Computed values

- Al4N3P [P-43m, no. 215], 16 GPa: revPBE0 (remark: doubtful) calculated band gap 1.15 eV
- In2B2P3As [P-4m2, no. 115]: DFT-PBEsol elastic Debye temperature 305.6 K
- Ba3SrHf2S8 [C2, no. 5]: DFT (r2SCAN) volume 30.4 Å³/atom
- Sc2SbSe [P4/mmm, no. 123]: MS-B86bl energy of formation -1.26 eV/atom